Computed values

Mo in Im-3m, kink site on a step edge running along [1-11] on the (110) face, non-reconstructed (17 14 -5) vicinal model, 11.7 Å between kinks, 9.1 Å terraces by PBEsol => E$_{kink}$(unrelaxed) − E$_{kink}$(relaxed) 157 meV, additional missing neighbours per kink compared with the unkinked step (within 3.25 Å) 1.33
ordered Hf$_{0.5}$Zr$_{0.5}$O$_2$ in Pc, ($\mathrm{Va_{Zr}}$ + $\mathrm{Va_{O}}$) complex, ordered phase of the alloy, minimum-energy defect configuration at each q by HSE06 (remark: not checked against measurements) => minimum eigenvalue of the elastic dipole tensor P(q = -2), electron chemical potential at the VBM (positive for a defect that expands the host) 1.4 eV, middle principal elastic dipole moment at charge -2, Fermi level at VBM (sign convention: positive expands the crystal) 7.9 eV, maximum eigenvalue of the elastic dipole tensor P$_{ij}$ for q = -2 and E$_F$ = E$_{VBM}$ (positive = expansive) 15.2 eV
Σ21 (111) twist grain boundary in fcc Ag by r2SCAN (remark: this method missed its lab check; sensitive to the k-points) => σ$_{GB}$ (grain boundary energy) 0.207 J m-2, excess volume per unit area 0.16 Å
SiHBr$_2$⁺ formation from gaseous SiHBr$_3$⁺ by neutral loss of Br by ωB97M-V//ωB97X-D3(BJ) (remark: not checked against measurements) => dissociation energy at 0 K 1.10 eV
amorphous In-Ga-Zn oxide (In:Ga:Zn = 5:1:3), O atom (bonded to 1 In, 1 Ga and 2 Zn; 3.48 Å from the defect) at interstitial H (charge +1; as a hydroxyl; nearest metals In at 2.5 Å, In at 2.7 Å, Zn at 2.8 Å, In at 2.9 Å and In at 3.0 Å) by r2SCAN (remark: such values missed their lab check; a learned potential made the glass; the sign means little, as η is near 1) => NQCC C_Q for ¹⁷O 2.07 MHz, quadrupolar asymmetry parameter η$_Q$ 0.97
single ruthenium adatom at a B step with a triangular microfacet on Ru(0001), with Co in every third edge site by PBEsol (remark: the same calculation in r2SCAN+rVV10 missed its lab check on barriers; functionals disagree on its spin; the added element's arrangement is assumed) => upper-terrace surface diffusion activation energy, hop mechanism 0.678 eV, barrier to adatom hopping along the ascending step edge, on the lower terrace side 0.653 eV, step-descent barrier by hopping, from the upper step edge 0.704 eV, saddle-point energy for hopping down the step relative to the terrace-diffusion saddle point 0.211 eV, exchange barrier for interlayer transport down the step, measured from the upper-edge site 0.397 eV, Schwoebel barrier for exchange at the step edge (descent saddle less terrace saddle) -0.096 eV
amorphous MoO$_3$ with 4.1 OH/nm² (model of the native oxide on Mo), tricarbonyl(trimethylenemethane)ruthenium adsorbed on a full inhibitor layer of (dimethylamino)trimethylsilane (bound by SiMe3(NMe2) + H* → SiC3H9* + C2H7N; 2.7 per nm²), less one molecule per cell,, 1.46 nm² surface unit cell by HSE06-D3(BJ)//r²SCAN+rVV10 (remark: not checked against measurements; a structure isn't fully relaxed; one patch of a glass that a learned potential made) => molecular adsorption energy (negative if bound) -0.79 eV
(100) facet of δ-ZnCl$_2$, reaction Zn(CH3CN)* + 2 Cl* → Zn vacancy + ZnCl2(CH3CN)(g) at a top Zn atom (originally bonded to 4 Cl), surface unit cell of 1.82 nm² by HSE06-D3(BJ)//r²SCAN+rVV10 (remark: not checked against measurements) => energy cost of releasing the etch product from the surface into the gas phase 2.45 eV
amorphous InGaZnO_x (In/Ga/Zn molar ratio 5/1/6), O atom (bonded to 2 In and 2 Zn; 3.33 Å from the defect) at interstitial H (charge -1; as H on metal; nearest metals Zn at 1.7 Å, Zn at 1.8 Å, In at 2.6 Å, In at 2.9 Å and Ga at 3.0 Å) by HSE06 on r²SCAN geometries (remark: such values missed their lab check; a learned potential made the glass; usually not the lowest form at this charge) => NQCC C_Q for ¹⁷O 3.21 MHz
baddeleyite-type HfO$_2$, $\mathrm{W_{i}}$ center, charge +1, spin 1/2, about C1 symmetry, nucleus: W with 6 O at 2.09 to 2.21 Å and 4 Hf at 2.59 to 2.84 Å, part of the defect and with the most spin by r²SCAN on HSE06 geometries (remark: transition-metal guests' couplings missed their lab check; the orbital term is left out, and may be large; the isotropic part lacks core polarization; in a test radical the isotropic part was over 25% off the all-electron value) => axial hyperfine parameter b for ¹⁸³W (with A∥ = a + 2b) 8.59 MHz
Si2N2O in Cmc21, O on N's site, in its lowest form at each charge by r2SCAN (remark: not checked against measurements) => minimum eigenvalue of the elastic dipole tensor P(q = +1), electron chemical potential at the VBM (positive for a defect that expands the host) -6.7 eV, middle principal elastic dipole moment at charge +1, Fermi level at VBM (sign convention: positive expands the crystal) -4.9 eV, maximum eigenvalue of the elastic dipole tensor P$_{ij}$ for q = +1 and E$_F$ = E$_{VBM}$ (positive = expansive) -2.0 eV
TiN(001)/a-HfO$_2$/TiN(001) stack with 5.2 extra O atoms per nm², Hf atom (bonded to 7 O at 2.06 to 2.34 Å and 1 N at 2.75 Å; bonded to the added N; 3.4 Å into the amorphous HfO2 from the electrode's outer plane) at N on O's site (2.1 Å into the amorphous HfO2 from the electrode's outer plane) in a stack by PBEsol ΔSCF on r²SCAN geometries (remark: atoms' shifts narrowly missed their lab check; one small model of the interface; the stack has a lower, rebuilt form; the oxide's binding energies are probably too high) => shift in Hf 4f core-electron binding energy (CEBE) on going from HfF$_4$ gas (vacuum-level zero) to the solid (Fermi-level zero) -8.28 eV
reaction Rh(CH2CHCHCH2)Cp(g) + 5/6 chd(g) → Rh(s) + 3/2 C6H6(g) + CpH(g) + 4/3 H2(g), chd: 1,3-cyclohexadiene by rev-vdW-DF2 (remark: this method missed its lab check, putting depositions too far uphill) => electronic energy of reaction -0.81 eV, Gibbs free energy of reaction at 200 °C and 1 bar partial pressure of each gas -2.29 eV, Gibbs free energy of reaction at 300 °C and 1 bar partial pressure of each gas -2.54 eV, Gibbs free energy of reaction at 400 °C and 1 bar partial pressure of each gas -2.79 eV
gas-phase DEA channel HfCl(NH$_2$)$_3$ + e⁻ → HfCl(NH$_2$)$_2$ + NH$_2$⁻ by PBE0-D3(BJ)//ωB97X-D3(BJ) (remark: not checked against measurements) => thermochemical threshold E$_{th}$(0 K) 3.94 eV
CaCu5-type Cu$_5$Sr by HSE06 (remark: not checked against measurements) => resistivity–mean free path product for transport along a, constant-λ approximation 14.6 ×10⁻¹⁶ Ω m², c-axis ρ₀λ figure of merit in the constant-mean-free-path approximation 7.08 ×10⁻¹⁶ Ω m², product of bulk resistivity and electron mean free path, averaged over current directions, with constant mean free path 10.8 ×10⁻¹⁶ Ω m²
tetragonal (P42/nmc) Hf0.5Zr0.5O2 with La on 3.12% of the cation sites, Sc on 3.12% of the cation sites and compensating vacancies on 1.56% of the O sites, stress-free, one quasi-random Hf15Zr15LaScO63 cell by r²SCAN+rVV10 (remark: not checked against measurements; the tetragonal cell is distorted, and is tetragonal only on average) => direction-averaged optical permittivity 4.87